Calculated properties

With r2SCAN+U shifted to the HSE06 gap, we obtain for CoSrSbO5 in C2/c a refractive index at 589 nm at 20° to the c axis of 1.95, a n (λ = 589 nm, E at 42° to a) of 2.03 and a refractive index n along [010] at λ = 589 nm of 2.08. Calculations on GaInMnO4 in Imma with r2SCAN+U yield an E_form of -2.01 eV per atom.